Calculated properties

## interstitial C near the SiO2/4H-SiC interfaces on both polar faces, 4H-SiC(000-1)/a-SiO2, C face, interface 2, 2.2 Å into a-SiO2, with 2 O + 1 Si nearest neighbours in charge state +2 and 1 O + 2 Si in charge state -2
TASK results
remark: one site in one model; one charge is only metastable; the same calculation in HSE06 missed its lab check
trap energy ET − EV for the -1/-2 transition, with EV of 4H-SiC: 3.75 eV